compound, symmetry, method, remark, energy relative to the P-4m2 order with 33% unlike pairs [meV/atom]
Hg2SeTe, No. 121, sX-LDA, doubtful: it includes the strain energy of another functional's geometry, -0.662